Simulation summary

[r²SCAN on HSE06 geometries] monoclinic ZrO2, interstitial fluorine adjacent to interstitial hydrogen, charge -1, spin 1/2, about C1 symmetry, nucleus: Zr with 7 O at 2.11 to 2.30 Å and 1 H at 2.43 Å, with the most spin (remark: hardly checked against measurements for such a metal; this charge is never the stable one; the orbital term is left out, and may be large; the isotropic part lacks core polarization; in a test radical the isotropic part was over 25% off the all-electron value): anisotropic component (A∥ − A_iso)/2 of the ⁹¹Zr hyperfine tensor = -8.01 MHz
[DFT-HSE06] monoclinic ZrHfO4 (Pc), interstitial nitrogen, polar orthorhombic phase, Hf and Zr in alternate (001) planes, charge -2, spin 1/2, about C1 symmetry, nucleus: Zr with 1 N at 2.11 Å and 7 O at 2.14 to 2.61 Å, 2.11 Å from the atom with the most spin (remark: this charge is never the stable one; the isotropic part lacks core polarization): anisotropic component (A∥ − A_iso)/2 of the ⁹¹Zr hyperfine tensor = -1.30 MHz